Computed values

Q: What does r²SCAN give for MgTi2C (R-3m)?
A: The average volume per atom is 15 A^3/atom.

Q: What does GGA-PBEsol give for In3Pd2 (P-3m1) (under biaxial strain of +2.4% in the (0001) plane, other dimensions fixed)?
A: The theoretical bandgap energy is 0.0 eV.

Q: What does r²SCAN give for Pt7Mn3 (C2/m) (in the ferromagnetic phase)?
A: The average volume per atom is 15 A^3/atom.

Q: What does r2SCAN+rVV10 give for GeO (Pnma)?
A: The bulk modulus is 39 GPa.

Q: What does HSE03 give for a sheet of CuCl2 (+1.2% in-plane uniaxial strain perpendicular to the shortest lattice vector) (remark: doubtful: this k-mesh is coarse for a metal)?
A: The IP is 7.8 eV.

Q: What does HSE give for ordered CdGe0.5Si0.5N2 (I-42m)?
A: The theoretical bandgap energy is 1.7 eV.

Q: What does MACE-MPA-0 (machine-learned potential) give for GaZnCu2Te4 (Ama2)?
A: The enthalpy of formation is -0.3 eV atom⁻¹.

Q: What does GGA-PBEsol give for IrSr3 (P6_322)?
A: The N(E) within ~0.2 eV of EF is 0.555 states/eV per atom, the G_VRH is 12.95 GPa, the polycrystalline Young's modulus (Hill) is 32.80 GPa, the C11 is 37.76 GPa, the C12 is 14.51 GPa and the C13 is 15.82 GPa.

Q: What does PET-OMat-S (machine-learned potential) give for Co2Pt4AuCu (P4mm) (-3% biaxial strain in the (110) plane)?
A: The average volume per atom is 14 A^3/atom.

Q: What does HSE give for In3AsS3 (Cm)?
A: The average volume per atom is 28 A^3/atom.

Task: estimate the r²SCAN result for Co6HfGe4 (P-6m2).
Answer: bulk modulus 205 GPa

Q: What does GGA-PBEsol give for CuPd7 (I4/mmm)?
A: The C33 is 248.0 GPa, the C44 is 85.26 GPa, the Voigt-Reuss-Hill Poisson ratio ν_VRH is 0.364, the polycrystalline longitudinal sound velocity is 4.872 km/s, the speed of sound (shear waves, polycrystal) is 2.254 km/s and the elastic-constant Debye temperature TD is 312.3 K.